DFT results

r2SCAN predicts that NbI2Br2 (Immm) (temperature: 900, carriers: holes, doping: 19) has a thermoelectric power factor (PF) anisotropy ratio, best/worst axis, with hole doping optimized for the best axis (AMSET, T = 900 K) of 1.5, a maximum p-type thermoelectric figure of merit at 900 K (assumed κL) of 0.34, a hole deformation potential Ξh of 1.0 eV and an ion-clamped dielectric constant passed to AMSET of 6.3.